Calculated properties

PET-MAD-S 1.6 (machine-learned potential) run on SnTiSr2O6 (space group P4/mmm, no. 123), P4/mmm order with 33% unlike pairs finished: configurational energy (Fm-3m ordering taken as zero) = 10.07 meV atom⁻¹
PBE+D3(BJ) run on ZrHf3Se5Te3 (space group Pm, no. 6) finished: unit-cell parameter a = 6.525 Å, unit cell dimension b = 3.790 Å, c lattice constant = 12.63 Å, crystal density = 7.468 g/cm³, average nearest-neighbor distance = 2.715 Å, ∠(a, c) of the conventional cell = 90.24 °